Simulation summary

- CH2CCH/Ir(211): rev-vdW-DF2 smallest bond length between C of the adsorbate and Ir of the surface 2.06 Å, maximum C–H bond distance in the adsorbate 1.10 Å, d_max(C-C) within the adsorbate 1.45 Å